crystal & case & method & remark & result \\
\hline
polar Pca2₁ HfO$_2$ containing Eu on 18.8% of cation sites together with compensating O-site vacancies on 4.69% of O sites & stress-free, one quasi-random Hf26Eu6O61 cell, single domain, axis 1 the long one and 3 along the polarization as counted from fluorite & HSE & not checked against measurements; the polar phase is strongly distorted; a more distorted form of the stress-free polar phase is lower & piezo coefficient d31 4.5 pm/V; piezo coefficient d32 -1.2 pm/V; piezo coefficient d15 8.1 pm/V; piezo coefficient d24 10.5 pm/V \\
wurtzite Zn$_{0.67}$Mg$_{0.33}$O with scandium substituted on 8.33% of cation sites and a compensating cation-vacancy concentration of 4.17% of cation sites & stress-free, one quasi-random Zn26Mg16Sc4O48 cell, single domain & HSE & the same calculation in r2SCAN+rVV10 missed its lab check; uncertain, as one strain is very soft & piezo coefficient d31 -11.1 pm/V; piezo coefficient d15 -6.5 pm/V \\
polar Pca2₁ ZrO$_2$ containing Eu on 12.5% of cation sites together with compensating O-site vacancies on 3.12% of O sites & stress-free, one quasi-random Zr28Eu4O62 cell, single domain, axis 1 the long one and 3 along the polarization as counted from fluorite & GGA-PBEsol & not checked against measurements; a more distorted form of the stress-free polar phase is lower & piezo coefficient d31 1.9 pm/V; piezo coefficient d32 -2.8 pm/V; piezo coefficient d15 0.6 pm/V; piezo coefficient d24 13.7 pm/V \\
polar orthorhombic ZrO$_2$ (space group Pca2_1) with 3.12% of the cations replaced by V and 1.56% of the anions replaced by N & stress-free, one quasi-random Zr31VO63N cell, single domain, axis 1 the long one and 3 along the polarization as counted from fluorite & r2SCAN+rVV10 & not checked against measurements & piezo coefficient d31 -4.1 pm/V; piezo coefficient d32 -3.4 pm/V; piezo coefficient d15 -4.2 pm/V; piezo coefficient d24 8.6 pm/V \\